- amorphous Si3N4 bearing 4.3 NH2 groups and 4.3 NH groups per square nanometer, C atom (in C6MoO6; bonded to O and Mo; 2.2 Å above the adsorbate-free surface's top heavy atom; one of 4 alike) of reacted Mo(CO)6 (turned into C6H2MoNO6 (with NH2 from the slab, on Si)), coverage 0.86 per nm²: r2SCAN ΔSCF on r2SCAN+rVV10 geometries (remark: its lab check passed, but had no case like this; one small patch, and a learned potential made the glass; the surface is metastable, as it has a lower form; other products may be lower) core-level C 1s binding energy (from the vacuum level of the adsorbate-free surface, calibrated to one measured line) 290.75 eV
- amorphous InGaZnO4 with 6.9 OH per nm², C atom (bonded to 3 H and C) of intact adsorbed acetic acid, coverage 0.86 per nm²: PBEsol ΔSCF on r2SCAN+rVV10 geometries (remark: its lab check passed, but had no case like this; one small patch, and a learned potential made the glass; the surface is metastable, as it has a lower form) core-level C 1s binding energy (from the vacuum level of the adsorbate-free surface, calibrated to one measured line) 290.40 eV
- am-SiO2 with a surface OH concentration of 4.1 per nm², C atom (bonded to 3 H and C; one of 3 alike) of intact adsorbed AlEt3, coverage 0.69 per nm²: r2SCAN ΔSCF on r2SCAN+rVV10 geometries (remark: its lab check passed, but had no case like this; one small patch, and a learned potential made the glass; the surface is metastable, as it has a lower form; at best metastable, as a reacted form is lower) core-level C 1s binding energy (from the vacuum level of the adsorbate-free surface, calibrated to one measured line) 289.62 eV
- Ru(0001), with a quarter layer of O in hcp hollows (2×2), C atom (bonded to 3 H and N; one of 3 alike) of intact adsorbed NMe3, coverage 0.99 per nm²: PBEsol ΔSCF on r2SCAN+rVV10 geometries (remark: its lab check passed, but had no case like this) core-level C 1s binding energy (from the Fermi level, calibrated to one measured line) 285.23 eV
- H/Si(100)-(2×1) (1 ML, one H per dimer atom), C atom (in C6H19AlN3; bonded to 3 H and N; C-N 1.48 Å; one of 2 alike) of reacted Al(NMe2)3 (turned into C6H19AlN3 (with H from the slab, on Si)), coverage 0.85 per nm²: r2SCAN ΔSCF on r2SCAN+rVV10 geometries (remark: its lab check passed, but had no case like this; other products may be lower) core-level C 1s binding energy (from the vacuum level of the adsorbate-free surface, calibrated to one measured line) 290.95 eV
- clean NiSi(010) surface (indexed in Pnma with b as the shortest axis), C atom (bonded to 2 O and C, and to Si of the surface) of intact adsorbed acetic acid, coverage 0.89 per nm²: RPBE ΔSCF on r2SCAN+rVV10 geometries (remark: its lab check passed, but had no case like this; the thin slab distorts; the surface is metastable, as it has a lower form; at best metastable, as a reacted form is lower) core-level C 1s binding energy (from the Fermi level, calibrated to one measured line) 286.79 eV
- pristine Ir(111), C atom (bonded to H, N and C, and to Ir of the surface; one of 2 alike) of intact adsorbed pyridine, coverage 0.98 per nm²: RPBE ΔSCF on r2SCAN+rVV10 geometries (remark: its lab check passed, but had no case like this) core-level C 1s binding energy (from the Fermi level, calibrated to one measured line) 284.86 eV
- pristine Mo(110), C atom (bonded to 3 H and In; one of 2 alike) of intact adsorbed InMe3, coverage 0.89 per nm²: r2SCAN ΔSCF on r2SCAN+rVV10 geometries (remark: its lab check passed, but had no case like this; partly dissociated, with a bond stretched by over 18%; at best metastable, as a reacted form is lower) core-level C 1s binding energy (from the Fermi level, calibrated to one measured line) 282.93 eV